Simulation summary

1. InGaAl4N6 [Cm]: LAK (remark: doubtful: it includes the strain energy of another functional's geometry) mixing enthalpy with respect to Cm GaAl2N3 and Cm InAl2N3 16.74 meV atom⁻¹